Calculated properties

According to r²SCAN+rVV10, Ca2In (space group Pnma, No. 62) has a D_calc of 3.41 g/cm3, an E_compound − E_competing phases of 0 meV per atom, a crystal binding energy relative to isolated atoms of 2.82 eV/atom and a D(EF) of 0.65 per eV per atom.
At the r²SCAN level, Zr3As2 (space group Pnma, No. 62) shows a computed electronic band gap of 0.0 eV.
At the r²SCAN+rVV10 level, LiY(CN2)2 (space group Pbcn, No. 60) shows a total magnetic moment per atom of 0.0 μB/atom.
At the r²SCAN level, LiSb2 (space group Fm-3m, No. 225) shows an E_f of -0.2 eV/atom.
According to r²SCAN+rVV10, SrPt2As2 (space group I4/mmm, No. 139) has a total magnetic moment per atom of 0.0 μB/atom.
According to HSE06, LiZnAlO3 (space group C2/m, No. 12) has an E_f of -2.3 eV/atom.
At the r²SCAN, of the electrons alone, at long wavelengths level, Li3H2F (space group P-3m1, No. 164) shows a refractive index of 1.722 and a linear birefringence of 0.080.
According to r²SCAN+rVV10, LuScH2Cl2 (space group R3m, No. 160) has a plasmonic FOM (−Re ε/Im ε) at 633 nm of 0.00, an optical reflectance for 633 nm light of 31 %, a T_vis (daylight, 10 nm thick film) of 48 % and a polarization contrast in reflectance at 633 nm of 10 points.
At the r²SCAN+rVV10 level, α-terbium metaborate (remark: without LO-TO splitting) shows a highest-frequency Γ mode without LO–TO splitting of 1466 cm^-1.
At the PBEsol, from the optical spectrum level, PtIrO4 (space group Fdd2) (wavelength: 633, thickness: 200) shows a free-carrier plasma energy of 1.63 eV.
According to HSE06, CeNCl (space group P4/nmm) has a computed electronic band gap of 2.5 eV.
At the GGA-PBEsol level, SrCaPd2H4 (space group P4/mmm, No. 123) shows an Allen–Dynes logarithmic average frequency of 39.8 meV, a London penetration depth λL in the clean limit of 39 nm, a coherence length ξ of the defect-free superconductor of 5543 nm and a product λ⟨ω²⟩ of EPC constant and mean square phonon frequency of 1945 meV².
At the r²SCAN level, ThTcPO (space group P4/nmm, No. 129) shows an E_f of -2.2 eV/atom.
At the r²SCAN level, Na4H(OH)3 (space group Cm, No. 8) shows a total magnetic moment per atom of 0.0 μB/atom.
At the LDA level, TaTc2Be (space group Fm-3m) shows an absorption length at 30.4 nm (TDDFT) of 9.0 nm, an absorption length at 58.4 nm (TDDFT) of 6.7 nm, a TDDFT reflectance at 30.4 nm of 1.73 % and a TDDFT reflectance at 58.4 nm of 25.1 %.
At the r²SCAN level, Ca2Mg4Cd5 (space group Ibam, No. 72) shows a volume per atom of 24 Å³/atom.